Calculations on Al2GaInN4 (space group #111) (-0.5% isotropic strain within the (001) plane) with r2SCAN+D3(BJ) yield an energy relative to the unstrained cell of 0.526 meV/atom and a mean in-plane stress, positive in tension of -1.262 GPa.
With MACE-MPA-0 (machine-learned potential), we obtain for NiAs-type nickel(II) telluride (space group #194) ((0001) in-plane biaxial strain of +1%, no out-of-plane cell relaxation) an energy relative to the unstrained cell of 2.559 meV/atom and a mean in-plane stress, positive in tension of 2.139 GPa.
Calculations on Co17Th2 (space group #166) (-1.5% axial strain in the [11-20] direction) with CHGNet 0.3.0 (machine-learned potential) yield an energy relative to the unstrained cell of 1.125 meV/atom and a uniaxial stress, positive in tension of -2.041 GPa.
With PBE, we obtain for silica (SiO2) (space group #19) (+0.75% isotropic strain within the (100) plane) an energy relative to the unstrained cell of 0.250 meV/atom and a mean in-plane stress, positive in tension of 0.449 GPa.
With SevenNet-0 (machine-learned potential), we obtain for monoclinic lithium carbonate (+2.4% isotropic strain within the (001) plane) an energy relative to the unstrained cell of 3.867 meV/atom and a mean in-plane stress, positive in tension of 2.515 GPa.
With EAM (force field), we obtain for TiW (space group #221) (+0.5% isotropic strain within the (001) plane) an energy relative to the unstrained cell of 0.796 meV/atom and a mean in-plane stress, positive in tension of 1.538 GPa.
Calculations on Al2AsP (space group #156) (-2% isotropic strain within the (0001) plane) with r2SCAN yield an energy relative to the unstrained cell of 10.47 meV/atom and a mean in-plane stress, positive in tension of -3.977 GPa.
With optB88-vdW, we obtain for Pb4S3Se (space group R-3m) (-2% biaxial strain in the (0001) plane) an energy relative to the unstrained cell of 5.718 meV/atom and a mean in-plane stress, positive in tension of -1.643 GPa.
Calculations on zinc-blende beryllium selenide (space group #216) (+1% axial strain in the [110] direction) with GFN1-xTB (tight binding) yield an energy relative to the unstrained cell of 0.896 meV/atom and a uniaxial stress, positive in tension of 1.674 GPa.
With PET-MAD-S 1.6+D3(BJ) (machine-learned potential), we obtain for Be3Cd3SSe5 (space group #156) (-3% isotropic strain within the (0001) plane) an energy relative to the unstrained cell of 13.63 meV/atom and a mean in-plane stress, positive in tension of -3.515 GPa.
Calculations on Li16N8Nb2O (space group #148) ((0001) in-plane biaxial strain of +1.6%, no out-of-plane cell relaxation) with PET-OMat-S (machine-learned potential) yield an energy relative to the unstrained cell of 2.917 meV/atom and a mean in-plane stress, positive in tension of 2.863 GPa.
With GFN1-xTB (tight binding), we obtain for AlAs4BGa2 (space group #6) (-1.5% axial strain in the [100] direction) an energy relative to the unstrained cell of 1.108 meV/atom and a uniaxial stress, positive in tension of -1.149 GPa.